Q: What does HSE06 give for monoclinic Cs2KMn3F12(111) (C2/c, monoclinic) (terminated by F (out of CsF2), with F (out of CsF2) and 2 F beneath, from the bulk band edges)?
A: The conduction band minimum below the vacuum level is 3.93 eV.

Q: What does r2SCAN give for rhombohedral Ba4RhO6(10-11) (R-3c, rhombohedral) (Ba-terminated, with 2 O beneath, from the bulk band edges)?
A: The conduction band minimum below the vacuum level is 2.90 eV.

Task: estimate the r2SCAN+rVV10 with HSE06 band edges result for tungsten substituting for cadmium in CdTe.
Answer: FWHM at 300 K of the luminescence from electron capture by a centre of charge +2 0.25 eV

Q: What does PBE0 give for the complex formed by aluminum substituting for gallium and iron substituting for gallium in beta-Ga2O3 (C2/m, monoclinic)?
A: The association energy for Al_Ga (q = 0) + Fe_Ga (q = +1) ⇌ (Al_Ga-Fe_Ga) (q = +1) (positive means attraction) is 0.01 eV, the association energy for Al_Ga (q = 0) + Fe_Ga (q = 0) ⇌ (Al_Ga-Fe_Ga) (q = 0) (positive means attraction) is 0.02 eV and the association energy for Al_Ga (q = 0) + Fe_Ga (q = -1) ⇌ (Al_Ga-Fe_Ga) (q = -1) (positive means attraction) is 0.04 eV.

Q: What does r2SCAN give for tetragonal MgFeIr4Ga2(001) (P4/mmm, tetragonal) (terminated by a half layer of MgGa, with 2 Ir beneath)?
A: The local moment on the iron atoms nearest the surface is 3.35 μB.

Task: estimate the r2SCAN+rVV10 result for tetragonal CsSH(110) (I4/m, tetragonal) (terminated by a half layer of Cs2S2, with H beneath, from the bulk band edges).
Answer: ionization energy 4.72 eV

Q: What does r2SCAN give for monoclinic Sr2RhSbO6(010) (P21/c, monoclinic) (terminated by 2 O, with Sr beneath, from the bulk band edges)?
A: The ionization energy is 5.14 eV.

Task: estimate the r2SCAN result for orthorhombic HfFeSi(100) (Pnma, orthorhombic) (Fe-terminated, with Si beneath).
Answer: vacuum work function 4.41 eV

Q: What does DD-RSH-CAM give for carbon substituting for oxygen in ferroelectric orthorhombic ZrO2 (site at 0.13 0.43 0.36, multiplicity 4, Wyckoff letter a) (remark: further charges may be stable)?
A: The FWHM at 300 K of the luminescence from electron capture by a centre of charge +4 is 0.88 eV.

Task: estimate the r2SCAN result for a chemically disordered alloy of Lu0.5Gd0.5TaO4 (P2/c, monoclinic).
Answer: average volume per atom 12.2 A^3/atom

Q: What does r2SCAN give for γ-Mg2GeO4(110) (terminated by a half layer of MgO2, with MgGeO2 beneath, from the bulk band edges)?
A: The ionization energy is 7.90 eV.

Q: What does HSE06 give for diffusion of interstitial chromium in 3C-SiC (1+ charge state, unpaired electrons: 5) (remark: this method missed its lab check)?
A: The energy barrier for migration in three dimensions is 2.90 eV.

Q: What does r2SCAN give for β-MoO3(110) (P21/c, monoclinic) (terminated by 2 O, with Mo2O3 beneath)?
A: The depth of empty surface states below the conduction band minimum is 0.39 eV and the direction-averaged surface stress (tensile positive) is 1.2 N/m.

Q: What does r2SCAN+rVV10 with HSE06 band edges give for strontium substituting for silver in cubic Ag3NbS4 (P-43m, cubic) (defect formation energy minimized over growth conditions) (remark: further charges may be stable)?
A: The midgap formation energy is 1.64 eV.

Task: estimate the r2SCAN result for scheelite-type NaReO4(101) (O-terminated, with O, Re and O beneath).
Answer: filled surface-state level above E_v 0.37 eV and direction-averaged surface stress (tensile positive) 0.5 N/m

Q: What does HSE06 give for the complex formed by magnesium substituting for aluminum and interstitial hydrogen in alpha-Al2O3?
A: The (2+/0) level relative to the valence band maximum is 0.41 eV, the (2+/0) level's depth below the conduction band minimum is 7.70 eV, the (0/2-) level relative to the valence band maximum is 6.02 eV and the (0/2-) level's depth below the conduction band minimum is 2.08 eV.

Q: What does DD-RSH-CAM give for interstitial oxygen in baddeleyite TiO2?
A: The (2+/+) level relative to the valence band maximum is 1.23 eV, the (2+/+) level's depth below the conduction band minimum is 3.23 eV, the (+/0) level relative to the valence band maximum is 1.66 eV, the (+/0) level's depth below the conduction band minimum is 2.81 eV, the (0/2-) level relative to the valence band maximum is 2.72 eV and the (0/2-) level's depth below the conduction band minimum is 1.75 eV.

Q: What does r2SCAN+rVV10 give for the (103) surface of Ba4Bi2O (I4/mmm) (ending in half a plane of Ba over Bi)?
A: The depth of empty surface states below the conduction band minimum is 0.11 eV and the direction-averaged surface stress (tensile positive) is 0.1 N/m.

Task: estimate the PBE0 result for the complex formed by lithium substituting for beryllium and an oxygen vacancy in bromellite (BeO).
Answer: (+/0) level relative to the valence band maximum 4.97 eV and (0/-) level relative to the valence band maximum 5.35 eV

Task: estimate the r2SCAN+rVV10 with HSE06 band edges result for interstitial lithium in tetragonal LiTlS (P4/nmm, tetragonal) (defect formation energy minimized over growth conditions).
Answer: ΔE_f(q = +1) with the Fermi energy at the VBM -0.12 eV, ΔE_f(q = 0) with the Fermi energy at the VBM 1.38 eV and ΔE_f(q = -1) with the Fermi energy at the VBM 3.13 eV

Task: estimate the r2SCAN with HSE06 band edges result for fluorine substituting for oxygen in orthorhombic Ag2(NO3)Br (Pnma, orthorhombic) (multiplicity 4, Wyckoff letter c, fractional position 0.29, 0.25, 0.71) (remark: By its imaginary polar vibration the perfect crystal would distort at 0 K, and these numbers are for the undistorted form).
Answer: (0/-) level relative to the valence band maximum 1.05 eV and (0/-) level's depth below the conduction band minimum 2.07 eV

Q: What does HSE06 give for monoclinic NaMoSbO5(100) (P21/c, monoclinic) (O-terminated, with Na beneath, from the bulk band edges)?
A: The conduction band minimum below the vacuum level is 3.11 eV.

Task: estimate the r2SCAN result for rhombohedral Mg2NiCu3(10-11) (R-3m, rhombohedral) (terminated by a half layer of Mg, with NiCu2 beneath).
Answer: vacuum work function 3.74 eV

Task: estimate the r2SCAN result for the (100) surface of SrMg4Ge2 (P42/mnm) (ending in half a plane of Sr over Mg).
Answer: vacuum work function 3.18 eV